Simulation summary

[r²SCAN+rVV10] otherwise H-covered Si(110), band of the bend of SiH bonded to three Si (mixed with the wag of PH2 bonded to Si; 7 modes per cell) at the reacting site after the step PH3(g) → PH2* + H* (at two bonded surface atoms (bare Si and bare Si)), 1.3 nm² cell (remark: the product may have lower forms): lower end of the band's harmonic frequency range = 608 cm^-1, upper end of the band's harmonic frequency range = 655 cm^-1, harmonic vibrational frequency for an electric field normal to the surface = 626 cm^-1, harmonic vibrational wavenumber for polarisation in the surface plane = 632 cm^-1